DFT results

With r2SCAN+rVV10, we obtain for the (010) surface of CuAlSeTe in Cc (16.3 Å film) (remark: doubtful: it includes the strain energy of another functional's geometry) an E_surf of 0.5 J/m^2.
Calculations on hexagonal Mg3PtGa3Ge2(10-10) in P-62m, hexagonal (5.8 Å thick) with HSE (remark: doubtful: it includes the strain energy of another functional's geometry) yield an E_surf of 0.9 J/m^2.
With optB88-vdW, we obtain for cubic Ba2MgSO6(110) in Fm-3m, cubic (5.5 Å thick) (remark: doubtful: it includes the strain energy of another functional's geometry) an E_surf of 1.4 J/m^2.
With PET-MAD-S 1.6 (machine-learned potential), we obtain for monoclinic BaCF(010) in C2/m, monoclinic (8.7 Å thick) an E_surf of 0.6 J/m^2.